First-principles data

According to DFT-PBEsol, the (11-20) surface of LaAu2In (P63/mmc) (12.0 Å film) has a work function Φ of 3.8 eV.

According to HSE12s, the (100) surface plane of MnFe₂Pt (I4/mmm) (film 5.4 angstroms in thickness) (remark: not the ground state) has a net magnetization of 2.8 μB per atom.

At the hybrid DFT (HSE06) level, Ba4SrCaO6 (C2/m) shows a ΔE_mix vs. C2/m Sr₅CaO₆ and C2/m Ba₅CaO₆ of 10.76 meV per atom.

According to hybrid DFT (HSE06), the (11-20) surface plane of PdNiCu₂ (R-3m) (film 5.2 angstroms in thickness) has a theoretical bandgap energy of 0.0 eV.

At the MACE-MPA-0 (machine-learned potential) level, a neutral Au-on-Bi antisite in Au2Ag2SnBi (I4mm) (30-atom cell, from the pure elements) shows a defect formation energy of 0.3 eV.

At the DFT-PBEsol level, the (110) surface of WMoPd4 (P4/mmm) (7.7 Å film) shows an E_surf of 2.4 J m⁻².

According to HSE12s, CdHg4Zn2Te7 (Imm2) has a theoretical largest eigenvalue gap in the neighborhood of the Fermi level of 0.669 eV and a theoretical highest occupied to lowest unoccupied eigenvalue gap of 0.669 eV.

According to r2SCAN+SOC, the (110) surface of Ta5W4Al (P4/mmm) (6.9 Å film) has a work function Φ of 4.9 eV.

At the DFT (r2SCAN) level, a (110)-oriented slab of WIr₂Ga (thickness ~10 Å, Sn replacing the outermost Ga atoms) shows a density of electronic states g(E) within roughly 0.2 eV on either side of the Fermi level of 0.558 states/eV per atom.

At the r2SCAN+D4 level, the (110) surface plane of BeCN₂ (I-42d) (film 10.9 angstroms in thickness) shows a theoretical minimum direct energy gap of 4.888 eV.

At the SevenNet-0 (machine-learned potential) level, the (100) surface plane of BaHgAsF (P4/nmm) (film 6.7 angstroms in thickness) shows an E_surf of 0.3 J m⁻².

According to DFT (r2SCAN), the (100) surface plane of Ta₅W (Cmmm) (film 13.8 angstroms in thickness) has a density of electronic states g(E) within roughly 0.2 eV on either side of the Fermi level of 1.186 states/eV per atom.

According to r2SCAN+D3(BJ)-ATM, the (001) surface plane of K₂VBr₆ (C2/m) (film 11.8 angstroms in thickness) has an ionization energy of 6.1 eV.

According to PBEsol+DMFT, MnS₆F₂ (C2/m) (remark: not the ground state) has a largest screened d-shell local moment in the paramagnetic phase of 4.900 μ_B and a max. d-shell μ_inst of 4.910 μ_B.

At the PET-OMat-S (machine-learned potential) level, the (100) surface plane of WAlO₄ (Cmmm) (film 6.3 angstroms in thickness) shows an E_surf of 1.7 J m⁻².

According to PET-MAD-S 1.6 (machine-learned potential), the (101) surface of Mg4AlSn (P4/mmm) (7.7 Å film) has an E_surf of 0.5 J m⁻².

According to DFT-PBEsol, the (010) surface plane of Ag₂SiSe₃ (P2₁/c) (film 3.4 angstroms in thickness) has an electron affinity of 3.7 eV.

At the PET-OMAD-S (machine-learned potential) level, LaIrPtSi₂ (P4/nmm) shows a B0 of 155 GPa.

At the DFT (r2SCAN) level, ZnGa₂Po₃Te (Cm) shows an E_form of -0.3 eV per atom.

At the DFT-PBEsol level, SrCoRuGe₂ (I-4m2) shows a density of electronic states g(E) within roughly 0.2 eV on either side of the Fermi level of 0.521 states/eV per atom, an isotropic shear modulus μ (Hill approximation) of 57.95 GPa, a VRH Young's modulus of 143.5 GPa, an elastic stiffness constant C11 of 179.5 GPa, an elastic stiffness constant C12 of 70.20 GPa and an elastic stiffness constant C13 of 58.33 GPa.

At the hybrid DFT (HSE06) level, Ag2Cu5 (I4/mmm) (remark: doubtful: it includes the strain energy of another functional's geometry) shows an E_form of 0.1 eV per atom.

According to r2SCAN+D3(BJ)-ATM, the (100) surface plane of TaSn₂ (Fddd) (film 8.4 angstroms in thickness) has an E_surf of 1.6 J m⁻².

At the SevenNet-0 (machine-learned potential) level, BaSb₂AlGaO₇ (R3) shows an E_form of -2.1 eV per atom.

According to hybrid DFT (HSE06), the (10-10) surface plane of Ca₃Pt₂In₃ (P-62m) (film 19.1 angstroms in thickness) (remark: doubtful: it includes the strain energy of another functional's geometry) has an E_surf of 0.9 J m⁻².

According to DFT-PBEsol, Ba2CP2Br2 (C2/m) has a V/N of 32 Å3/atom.

According to HSE06+D3, a freestanding sheet of TaSe₂H (R3m) (1-layer slab) has a theoretical bandgap energy of 3.3 eV.

According to DFT (r2SCAN), a substitutional Si impurity at the P site in Th₃P₄ (I-43d) (1/16 substitution) has a substitutional energy of 2.4 eV.

According to HISS, a sheet of IrNi3Se8 has a density of electronic states g(E) within roughly 0.4 eV on either side of the Fermi level of 0.311 states/eV per atom.

According to GAM, CuAg3Ga2Al2Te8 (C2) (remark: doubtful: it includes the strain energy of another functional's geometry) has an E_form of -0.1 eV per atom.

According to hybrid DFT (HSE06), a neutral Sc-site vacancy (site 2 of 2) in Sc₃InAl₂N₆ (C2/m) (36-atom host supercell) has a theoretical largest eigenvalue gap in the neighborhood of the Fermi level of 1.530 eV, a theoretical highest occupied to lowest unoccupied eigenvalue gap of 0.000 eV, a net spin magnetization integrated over the cell of 3 μ_B and a largest local magnetic moment (spin contribution) of 0.544 μ_B.

According to PBEsol+DMFT, a neutral H interstitial in FeNi7 (I4/mmm) (32-atom cell) has a largest screened d-shell local moment in the paramagnetic phase of 2.489 μ_B and a max. d-shell μ_inst of 2.728 μ_B.

According to r2SCAN+D3(BJ), the (11-20) surface plane of SrHOBr (P6₃mc) (film 8.3 angstroms in thickness) has a theoretical bandgap energy of 4.8 eV.